DFT results

[scalar-relativistic LDA] an isolated pair of neutral Zr and Rh atoms, lowest electronic state found, relative to the separate atoms (remark: not checked against measurements): pair interaction energy at an interatomic distance of 1.3 Å = 33.26 eV, pair interaction energy at an interatomic distance of 1.4 Å = 16.43 eV, pair interaction energy at an interatomic distance of 1.5 Å = 6.042 eV, pair interaction energy at an interatomic distance of 1.6 Å = -0.254 eV, pair interaction energy at an interatomic distance of 1.8 Å = -6.016 eV, pair interaction energy at an interatomic distance of 2 Å = -7.403 eV
[harmonic transition-state theory on RPBE//rev-vdW-DF2] AlClI2* dissociation to AlClI* + I* on the CoAl(110) surface exposing both Al and Co: log10 of the reactive uptake coefficient per gas-surface collision at T = 300 °C = 0.0
[rev-vdW-DF2] SiF2CH3* → CH3* + SiF2* on Si-terminated IrSi(011) (b < a < c) (remark: this method missed its lab check): activation barrier relative to the adsorbed reactant = 0.66 eV
[r²SCAN molecular dynamics] Si(100)-(2×1), with one Cl on each dimer atom, one impact of a neutral 50 eV Ar atom, incident along the normal, aimed at a point 0.1 Å from the highest atom, which is Cl, on a line that passes 0.10 Å from Cl 1.9 Å above the top and 0.67 Å from Si at the top, slab at 0 K, depths below the host's highest atom, negative above it (remark: one trajectory, not a mean): depth coordinate of the projectile at time 0.8 fs = -5.61 Å, depth coordinate of the projectile at time 5 fs = -4.96 Å, depth coordinate of the projectile at time 9.2 fs = -4.31 Å, depth coordinate of the projectile at time 13.5 fs = -3.66 Å, depth coordinate of the projectile at time 18.8 fs = -3.05 Å, depth coordinate of the projectile at time 20.1 fs = -2.96 Å
[r²SCAN on r²SCAN+rVV10 geometries] Mo(110), with half a layer of O in threefold hollows (2×1), S atom (bonded to 2 H, and to Mo of the surface) of intact adsorbed H2S, coverage 0.89 per nm² (remark: at best metastable, as a reacted form is lower): Q_Bader of S (ground state) = 0.03 e, Bader charge of S with the core hole (hole charge included) = -0.16 e, adsorbate Bader electron gain in the core-hole state (overstates charge transfer) = 0.58
[RPBE at r²SCAN's lattice] wurtzite gallium nitride, interstitial H (H_i), charge +1, C3v symmetry, local vibrational mode: the 2nd highest of 2, mostly of atoms other than the defect's H, 2-fold degenerate, in a phonon gap (remark: its lab check passed, but had no case like this): ω_harm = 500 cm⁻¹
[hybrid DFT (HSE06)] m-hafnia, Co substitutional on Hf (CoHf), charge -1, spin 2, about C1 symmetry, nucleus: O with 1 Co at 1.93 Å and 2 Hf at 2.07 to 2.12 Å, 1.93 Å from the atom with the most spin: ¹⁷O A-tensor eigenvalue of smallest magnitude = -10.5 MHz, principal component of A(¹⁷O) with the second-largest magnitude = -19.5 MHz, principal component of A(¹⁷O) with the largest absolute value = -25.4 MHz, A_iso^core(¹⁷O) = 6.20 MHz
[PBE0-D3(BJ) on r²SCAN+rVV10 geometries] silicon-rich hydrogenated amorphous silicon nitride (SiN:H) with 13% H (modelled as Si52N56H16), reaction Si-N + NH3 → Si-NH2 + H-N of one molecule with one Si-N bond, at one 1.75 Å bond picked as typical, with the attacked Si bonded to 4 N, and the leaving N to 3 Si at angles of 118° and 127° to the bond (remark: the glass is a bond-switching model; the attacked bond doesn't fully break): theoretical HOMO–LUMO gap of the product cell at Γ = 4.05 eV
[r²SCAN+rVV10] Gd,Sc-codoped polar orthorhombic (Pca2_1) HfO2 with Gd on 6.25% and Sc on 6.25% of the cation sites and compensating vacancies on 3.12% of the O sites, stress-free, single Hf28Gd2Sc2O62 special quasirandom structure, collective polarization reversal through the nonpolar tetragonal intermediate: mean anion travel with respect to the cation sublattice = 0.495 Å, path-averaged Z* per anion = -1.96 e
[r²SCAN+rVV10] amorphous InGaZnO4 surface with OH at an areal density of 6.9 nm⁻², surface O atom (bonded to Zn and Ga, and to Si of the adsorbate; 0.5 Å below the adsorbate-free surface's top heavy atom) beside intact adsorbed Si(OEt)4, adsorbate coverage of 0.86 per nm² (remark: one small patch, and a learned potential made the glass; the surface is metastable, as it has a lower form; partly dissociated, with a bond stretched by over 18%; a bond of the surface opens): bond distance R(O–Zn) = 1.92 Å, bond distance R(O–Ga) = 1.98 Å, d(O–Si_ads) = 1.69 Å
[ωB97M-V//ωB97X-D3(BJ)] gas-phase dissociative electron attachment e⁻ + Ir(MeCp)(cod) → Ir(cod)⁻ + MeCp, cod: 1,5-cyclooctadiene (remark: not checked against measurements): thermodynamic threshold (T = 0 K) = 4.67 eV
[DFT (PBEsol)] cubic ruthenium aluminide (RuAl) in Pm-3m, cubic, (2 2 -1) face, unreconstructed, vicinal to (110), second most stable step-edge termination (PBEsol, mid-range chemical potentials), lowest-coordinated atom 7-fold Ru, deficit of 0.5 Al atoms per period relative to bulk plus terraces (remark: not checked against measurements): work function = 4.79 eV
[DFT (r2SCAN)] the asymmetric 27.8° grain boundary (2 -8 7)/(-10 4 1) (Σ13) in CsCl-type NiAl (remark: not checked against measurements): EGB = 1.36 J m⁻²
[DLPNO-CCSD(T)/CBS//B3LYP-D4 plus ωB97M-V/SMD solvation] Si–N bond cleavage in SiH2(NH2)–NHSiH3 (cluster model of H-rich nitride or polysilazane) by HF with H3O⁺ in aqueous solution, 3 additional explicit water molecules, 1 M preassociated etchant, associative pathway (remark: this method missed its lab check; the change with temperature is unreliable; probably overstates the barrier, as another protonated group would leave first; ωB97M-V's Si-N barriers are far below those from measured etch rates): log10(k_Eyring/s⁻¹) per bond at 80 °C with 1 mol/L pre-associated etchant = 8.8
[r²SCAN on r²SCAN+rVV10 geometries] hydroxylated monoclinic ZrO2(-111), with 4.5 bridging OH per nm², Cl atom (in ClF; bonded to F, and to 2 O of the surface) of reacted ClF3 (split into ClF (on O) and 2 × F (on Zr)), coverage 0.75 per nm² (remark: other products may be lower): Q_Bader of Cl (ground state) = 1.04 e
[hybrid DFT (HSE06)] quartz (silica) in P3_221, trigonal, Cu substitutional on Si (CuSi), charge +1, spin 2, about C2 symmetry, nucleus: O with 2 Si at 1.61 to 1.62 Å, 4.01 Å from the atom with the most spin, mean of 2 alike (remark: a lower, rearranged state exists): ¹⁷O A-tensor eigenvalue of smallest magnitude = 1.35 MHz, principal component of A(¹⁷O) with the second-largest magnitude = 1.52 MHz, principal component of A(¹⁷O) with the largest absolute value = -3.22 MHz, A_iso^core(¹⁷O) = 1.26 MHz